{"formula": "a-InGaZnO (In:Ga:Zn = 4:2:3)", "case": "O atom (of a hydroxyl; neighbours Ga at 1.93 Å (which has 4 O), In at 2.28 Å (6 O); H at 1.010 Å; 1.01 Å from the defect) at interstitial H (charge +1; as a hydroxyl; nearest metals Ga at 2.4 Å, In at 2.7 Å, Ga at 2.8 Å, In at 2.8 Å and In at 2.8 Å)", "xc": "r2SCAN meta-GGA", "remark": "such values missed their lab check; a learned potential made the glass; the sign means little, as η is near 1", "¹⁷O quadrupole coupling constant (C_Q) [MHz]": -4.02, "quadrupolar asymmetry": 0.96}
{"formula": "a-InGaZnO₄ (cooling rate 3 K/ps)", "case": "O atom (bonded to 2 In, 1 Ga and 1 Zn; 3.91 Å from the defect) at an O vacancy holding one H (charge +1; as H on metal; the missing O was bonded to 2 Ga and 1 Zn; nearest metals Ga at 1.7 Å, Zn at 1.8 Å, Ga at 2.1 Å, Zn at 3.6 Å and In at 3.6 Å)", "xc": "LAK on r²SCAN geometries", "remark": "such values missed their lab check; a learned potential made the glass; includes a lasting rearrangement of the glass", "¹⁷O quadrupole coupling constant (C_Q) [MHz]": -2.18}
{"formula": "a-InGaZnO (In:Ga:Zn = 2:1:3)", "case": "O atom (bonded to 1 In, 1 Ga and 1 Zn at 1.86 to 2.22 Å), quenched, defect-free, sample ID 2", "xc": "r²SCAN with semicore states", "remark": "such values missed their lab check; a learned potential made the glass", "¹⁷O quadrupole coupling constant (C_Q) [MHz]": 4.42}
{"formula": "a-InGaZnO (In:Ga:Zn = 2:2:1)", "case": "O atom (bonded to 1 Ga and 2 Zn at 1.85 to 2.00 Å), quenched, defect-free, sample ID 7", "xc": "r²SCAN with semicore states", "remark": "such values missed their lab check; a learned potential made the glass", "¹⁷O quadrupole coupling constant (C_Q) [MHz]": 3.38}
{"formula": "a-InGaZnO (In:Ga:Zn = 1:2:1)", "case": "O atom (bonded to 3 Ga at 1.87 to 1.96 Å), quenched, defect-free, sample ID 1", "xc": "r²SCAN with semicore states", "remark": "such values missed their lab check; a learned potential made the glass", "¹⁷O quadrupole coupling constant (C_Q) [MHz]": 4.34}
{"formula": "amorphous In-Zn oxide (In:Zn = 1:1)", "case": "O atom (bonded to 3 In and 1 Zn; 2.72 Å from the defect) at an O vacancy holding two H (charge 0; as two H on metals; the missing O was bonded to 4 In; nearest metals In at 2.1 Å, In at 2.1 Å, In at 2.3 Å, In at 2.5 Å and In at 3.5 Å)", "xc": "HSE06 on r²SCAN geometries", "remark": "such values missed their lab check; a learned potential made the glass; includes a lasting rearrangement of the glass; the sign means little, as η is near 1", "¹⁷O quadrupole coupling constant (C_Q) [MHz]": 1.72}
{"formula": "In-Ga-O in the amorphous phase (In:Ga at. ratio 1:2)", "case": "O atom (bonded to 2 Ga; to 1 In and 2 Ga without the defect; 1.58 Å from the defect) at interstitial H (charge +1; as a hydroxyl; nearest metals Ga at 2.3 Å, In at 2.5 Å, Ga at 2.7 Å, Ga at 2.8 Å and In at 3.1 Å)", "xc": "r2SCAN meta-GGA", "remark": "such values missed their lab check; a learned potential made the glass", "¹⁷O quadrupole coupling constant (C_Q) [MHz]": -5.50, "quadrupolar asymmetry": 0.59}
{"formula": "amorphous In₂O₃ (a-In₂O₃)", "case": "O atom (bonded to 3 In; 3.91 Å from the defect) at interstitial H (charge -1; as H on metal; nearest metals In at 1.8 Å, In at 1.9 Å, In at 3.2 Å, In at 3.3 Å and In at 3.4 Å)", "xc": "r2SCAN meta-GGA", "remark": "such values missed their lab check; a learned potential made the glass; usually not the lowest form at this charge; includes a lasting rearrangement of the glass", "¹⁷O quadrupole coupling constant (C_Q) [MHz]": 3.92, "quadrupolar asymmetry": 0.17}
{"formula": "a-InGaZnO (In:Ga:Zn = 3:1:1)", "case": "O atom (bonded to 2 In and 1 Ga; 2.56 Å from the defect) at an O vacancy holding one H (charge -1; as H on metal; the missing O was bonded to 3 In; nearest metals In at 1.8 Å, In at 1.9 Å, In at 2.1 Å, Ga at 3.5 Å and In at 3.7 Å)", "xc": "LAK on r²SCAN geometries", "remark": "such values missed their lab check; a learned potential made the glass; it may ionize in a larger cell; metals trap two of the electrons, and in HSE06 such forms are almost never as stable as charge +1", "¹⁷O quadrupole coupling constant (C_Q) [MHz]": 4.96}
{"formula": "a-InGaZnO (In:Ga:Zn = 4:1:1)", "case": "O atom (bonded to 2 In and 1 Ga at 1.80 to 2.23 Å), quenched, defect-free, sample ID 1", "xc": "HSE06 on r²SCAN geometries", "remark": "such values missed their lab check; a learned potential made the glass", "¹⁷O quadrupole coupling constant (C_Q) [MHz]": 4.88}
{"formula": "Ga-Zn-O in the amorphous phase (Ga:Zn at. ratio 1:5)", "case": "O atom (bonded to 3 Zn; 3.26 Å from the defect) at an O vacancy holding one H (charge +1; as H on metal; the missing O was bonded to 4 Zn; nearest metals Zn at 1.7 Å, Zn at 2.1 Å, Zn at 2.7 Å, Zn at 2.7 Å and Ga at 3.2 Å)", "xc": "r2SCAN meta-GGA", "remark": "such values missed their lab check; a learned potential made the glass", "¹⁷O quadrupole coupling constant (C_Q) [MHz]": 4.50, "quadrupolar asymmetry": 0.18}
{"formula": "In-Zn-O in the amorphous phase (In:Zn at. ratio 1:3)", "case": "O atom (bonded to 4 Zn; 2.49 Å from the defect) at an O vacancy (charge +2; the missing O was bonded to 1 In and 3 Zn; nearest metals Zn at 1.7 Å, In at 2.0 Å, Zn at 2.6 Å, Zn at 3.1 Å and Zn at 3.2 Å)", "xc": "LAK on r²SCAN geometries", "remark": "such values missed their lab check; a learned potential made the glass", "¹⁷O quadrupole coupling constant (C_Q) [MHz]": 3.04}
{"formula": "a-InGaZnO (In:Ga:Zn = 1:3:2)", "case": "O atom (bonded to 3 Ga at 1.86 to 1.93 Å), quenched, defect-free, sample ID 4", "xc": "r2SCAN meta-GGA", "remark": "such values missed their lab check; a learned potential made the glass", "¹⁷O quadrupole coupling constant (C_Q) [MHz]": 5.89, "quadrupolar asymmetry": 0.37}
{"formula": "In-Zn-O in the amorphous phase (In:Zn at. ratio 1:2)", "case": "O atom (bonded to 3 In and 1 Zn; 3.94 Å from the defect) at interstitial H (charge -1; as a hydroxyl; nearest metals In at 2.6 Å, Zn at 2.7 Å, In at 2.8 Å, Zn at 2.8 Å and Zn at 2.9 Å)", "xc": "r2SCAN meta-GGA", "remark": "such values missed their lab check; a learned potential made the glass; metals trap two of the electrons, and in HSE06 such forms are almost never as stable as charge +1; includes a lasting rearrangement of the glass", "¹⁷O quadrupole coupling constant (C_Q) [MHz]": -2.86, "quadrupolar asymmetry": 0.39}
{"formula": "In-Ga-O in the amorphous phase (In:Ga at. ratio 2:1)", "case": "O atom (bonded to 3 In and 1 Ga; 2.57 Å from the defect) at an O vacancy holding two H (charge 0; as two H on metals; the missing O was bonded to 4 In; nearest metals In at 2.1 Å, In at 2.2 Å, In at 2.6 Å, In at 2.6 Å and In at 3.5 Å)", "xc": "HSE06 on r²SCAN geometries", "remark": "such values missed their lab check; a learned potential made the glass", "¹⁷O quadrupole coupling constant (C_Q) [MHz]": 2.38}
{"formula": "a-InGaZnO (In:Ga:Zn = 1:1:4)", "case": "O atom (bonded to 1 Ga and 2 Zn at 1.81 to 1.95 Å), quenched, defect-free, sample ID 4", "xc": "r2SCAN meta-GGA", "remark": "such values missed their lab check; a learned potential made the glass", "¹⁷O quadrupole coupling constant (C_Q) [MHz]": 5.21, "quadrupolar asymmetry": 0.33}